DFT results

[HSE06] H_i close to the Si(001)–HfO2 boundary, 0.6 Å into the amorphous HfO2 from interface 2, the lower (001) face of Si against HfO2, bonded to 1 O at charge +1, bonded to 1 Si at charge -1, Fermi level at the VBM of Si, against H2 molecules (remark: one site in one model; not checked against measurements): E^f (q = +1) = -0.50 eV, E^f (q = 0) = 1.20 eV, E^f (q = -1) = 1.11 eV
[r2SCAN] amorphous 1:1:4 indium-gallium-zinc oxide, Zn atom (neighbours O at 1.89, 1.90 and 1.91 Å; nearest metal Ga at 3.16 Å; 2.19 Å from the defect) at an O vacancy (charge +2; the missing O was bonded to 2 In and 2 Zn; nearest metals Zn at 2.2 Å, Zn at 2.2 Å, Ga at 2.7 Å, In at 2.8 Å and In at 2.9 Å) (remark: such values missed their lab check; a learned potential made the glass): C_Q(⁶⁷Zn) = 51.7 MHz, quadrupolar asymmetry = 0.26
[HSE06 on r²SCAN geometries] amorphous indium-gallium oxide (1:5 In:Ga), Ga atom (bonded to 4 O; 3.55 Å from the defect) at interstitial H (charge -1; as H on metal; nearest metals In at 1.8 Å, In at 2.0 Å, Ga at 2.8 Å, Ga at 2.8 Å and In at 3.2 Å) (remark: such values missed their lab check; a learned potential made the glass; usually not the lowest form at this charge; includes a lasting rearrangement of the glass): ⁷¹Ga C_Q = 8.8 MHz
[PBEsol on HSE06 geometries] β-Si3N4 (P63/m), Os on Si's site, charge +2, spin 1, about Cs symmetry, nucleus: N with 2 Si at 1.80 Å and 1 Os at 1.89 Å, 1.89 Å from the atom with the most spin (remark: the ground state is unsure): isotropic hyperfine parameter A_iso of ¹⁴N = 0.94 MHz, axial part b of the ¹⁴N hyperfine interaction (A∥ = a_iso + 2b) = 4.79 MHz, e²Qq/h (¹⁴N) = 1.33 MHz, net unpaired spin inside the atomic Voronoi polyhedron = 0.239 electrons
[r²SCAN on r²SCAN+rVV10 geometries] hydroxylated m-HfO2(-111) termination (per nm²: 2.3 terminal OH, 2.3 μ-OH, 2.3 H2O), C atom (in C5HF6O2; bonded to 3 F and C; one of 2 alike) of reacted hexafluoroacetylacetone (enol) (split into C5HF6O2 (on Hf) and H (on O)), coverage 0.76 × 10¹⁴ cm⁻² (remark: other products may be lower): net Bader charge of the carbon atom in the ground state = 1.83 e, Bader charge of C with the core hole (hole charge included) = 0.89 e, core-hole-induced increase in the adsorbate's Bader electron count (overestimates CT) = 0.10, spread of the C 1s initial-state shifts across like atoms (highest minus lowest) = 0.22 eV
[r²SCAN+rVV10//rev-vdW-DF2] adsorbed atomic Cl on Si-terminated CoSi2(111) precovered with N(CH3)2 at 3.6 × 10¹⁴ cm⁻², lateral cell area: 1.12 nm² (remark: the same calculation in rev-vdW-DF2 missed its lab check on clean surfaces): ΔE_ads (negative for stable adsorption) = -3.30 eV, change in adsorbate binding energy from the clean surface (positive = weakened, negative = strengthened) = 0.06 eV
[DD-r²SCAN] α-quartz silica (P3221, trigonal), O-Ge pair (O(i)–Ge(Si)), lowest-energy structure taken separately for each charge (remark: the supercell may bias an open shell's anisotropy; not checked against measurements): lowest diagonal component of the elastic dipole tensor in its principal axes, for charge state -1 and a Fermi level at the valence band edge (positive if it swells the crystal) = 0.4 eV, middle eigenvalue of the elastic dipole tensor, charge state -1, E_F at the valence band maximum (positive for lattice expansion) = 2.3 eV, largest principal value of the elastic dipole tensor in charge state -1 with the Fermi level at the VBM (positive for lattice expansion) = 7.6 eV
[RPBE//rev-vdW-DF2] Zn(C2H5)2_ads → Zn(C2H5)_ads + C2H5_ads on the Mo(110) slab (areal density of preadsorbed C2H5 = 3.6 nm⁻²), lateral cell area: 1.12 nm² (remark: the layer rearranges into a higher form than its reference, and a lower one may exist; an adsorbed state may be short-lived; the reactant is unbound in this method, so this means little; the top lies below the separated reactants or products): energy barrier for the surface reaction from the adsorbed initial state = -0.02 eV
[HSE06] dangling bond on an N atom bonded to three Ga, near Si3N4/polar-Al0.25Ga0.75N interfaces, 0.9 Å into the Al0.25Ga0.75N from interface 2, the N face, (000-1), of Al0.25Ga0.75N against Si3N4, total charge 0, reaction: N• + H2 → N-H + H (remark: one path at one site in one model; not checked against measurements): reaction energy for infinitely separated reactants and products = -0.20 eV
[optB86b-vdW on r²SCAN geometries] IrAl (Pm-3m, cubic), Nb diffusion by exchange with a vacancy, substituting for Ir, as a complex with a vacant Ir site (remark: not checked against measurements): impurity–vacancy binding energy (positive if attractive) = -0.08 eV
[HSE06] hexagonal lanthanum oxide (P-3m1, trigonal), Bi incorporated on the La sublattice (BiLa) (remark: spin-orbit coupling matters here, and is left out; r2SCAN misplaces the host's 4f levels; the host's gap may be too narrow): transition level ε(0/2-) measured from the VBM = 3.93 eV, transition level ε(0/2-) measured down from the CBM = 1.30 eV, transition level ε(2-/4-) measured from the VBM = 4.08 eV, transition level ε(2-/4-) measured down from the CBM = 1.15 eV
[LAK on r²SCAN geometries] amorphous 4:1:1 indium-gallium-zinc oxide, O atom (bonded to 3 In; 3.92 Å from the defect) at interstitial H (charge +1; as a hydroxyl; nearest metals Ga at 2.6 Å, In at 2.6 Å, In at 2.8 Å, In at 3.0 Å and In at 3.3 Å) (remark: such values missed their lab check; a learned potential made the glass; the structure isn't a minimum in HSE06; includes a lasting rearrangement of the glass): ¹⁷O C_Q = -2.97 MHz